MgFe₆Ge₄, (0001) film, ~13 Å thick, indexed on the ordered crystal's axes, outermost Ge replaced by Pb | MS-B86bl | net magnetic moment: 1.13 μB per atom
TaW₂Mo [Pmmm], V(W)⁰ center (next to 4 Mo and 4 W), supercell size: 32 atoms, reference: pure elements | GGA-PBEsol | formation energy: 4.70 eV